SiAsH5 (Cmc2_1) | r2SCAN+D4 | net magnetization: 0.00 μ_B/atom
EuBeBF7 (R3m) | r2SCAN meta-GGA | average volume per atom: 12.6 Å^3/atom